Benchmark for spinel Yb2MnS4

Lattice constant a: calculated: GGA-PBEsol 10.72 Å | experiment: 10.949 Å (spinel)
Density: calculated: r²SCAN 5.38 g/cm³ | experiment: 5.36 g/cm³ (spinel)